Calculated properties

When SiICH2CHCH2 adsorbed on Si-terminated CoSi2(111) is calculated with rev-vdW-DF2, the r(Si–I) within the adsorbate is 2.51 angstrom.
We ran rev-vdW-DF2 on SiICH3 on the mixed silicon/titanium-terminated Ti5Si3 (0001) surface (remark: the program warned about an electronic state) and found that its r(Si–I) within the adsorbate is 2.78 angstrom.